DFT results

According to DFT (PBEsol), substitutional Mo on the Ti site (Mo_Ti) in NiTi (Pnma) (1-in-16 replacement) has a density of electronic states g(E) within roughly 0.4 eV on either side of the Fermi level of 0.985 states/eV per atom.
According to DFT (PBEsol), substitutional Ba on the Sr site (Ba_Sr) in SrMgInAl₂ (Imm2) (1-in-9 replacement) has a substitution energy of -0.08 eV.
According to vdW-DF2, the (11-20) surface of Ir7Rh2 (P-31m) (4.7 Å film) (remark: doubtful: it includes the strain energy of another functional's geometry) has a γ_surf of 2.15 J/m2.
At the r2SCAN meta-GGA level, TiRhCu₂ (P4/mmm) shows a density of electronic states g(E) within roughly 0.4 eV on either side of the Fermi level of 0.860 states/eV per atom.
According to HSE06 hybrid DFT, Na₂CdMnCl₆ (R3) has a calculated maximum gap around the Fermi energy of 4.060 eV, a calculated energy gap between occupied and unoccupied states of 4.060 eV and a max. atomic spin moment m_s of 4.579 μB.
According to OFR2, ScPd₂AgGa₂ (P-3m1) has a density of electronic states g(E) within roughly 0.2 eV on either side of the Fermi level of 0.421 states/eV per atom.
According to HSE06 hybrid DFT, Ni substituting for Si in Si2CN4 (Pc) (1 in 8) (remark: doubtful: the cell isn't fully relaxed) has a substitution energy of 6.47 eV.
According to r2SCAN+D3(BJ)-ATM, P substituting for O (site 2 of 2) in BeH2O2 (P212121) (1 in 16) has a substitution energy of 6.72 eV.